DFT results

At the r²SCAN level, Fe on Ga's site with added H near the interface of amorphous SiO$_{2}$ on amorphous InGaZnO$_{4}$ (model 2) (4.1 Å into the amorphous InGaZnO4 from interface 1) (remark: one site in one model; shallow levels aren't counted) shows a stable charge state q at E$_{F}$ = E$_{V}$ (amorphous InGaZnO$_{4}$) of 2 e and a stable defect charge for the Fermi level at the bottom of the conduction band of amorphous InGaZnO$_{4}$ of 1 e.